First-principles data

Formula & Space group & Method & Computed band gap [eV] \\
\hline
KNi$_4$(PO$_4$)$_3$ & Pnnm, #58 & DFT-HSE06 & 4.51 \\
cerium gold zinc germanide (CeAu2ZnGe) & I4mm, no. 107 & DFT-HSE06 & 0.00 \\